* RhO(OH) (R3m): r2SCAN+rVV10 volume 9.2 Å³ per atom
* Cd₄CsSb₃ (P4/mmm): DFT (r2SCAN) volume 32.8 Å³ per atom
* ClF₃RbSb (I-42m): DFT (r2SCAN) volume 21.8 Å³ per atom
* CuLiS (Cmcm): vdW-DF-cx volume 15.1 Å³ per atom
* Na2CdBi (Fm-3m): DFT (r2SCAN) volume 26.3 Å³ per atom
* ψ-Au₃In₂: r2SCAN+rVV10 volume 20.8 Å³ per atom
* Mg5NiB2 (I4/mcm), no spin: DFT (r2SCAN) volume 15.1 Å³ per atom
* MgTi5Sb2O16 (Cmmm): DFT (r2SCAN) volume 10.7 Å³ per atom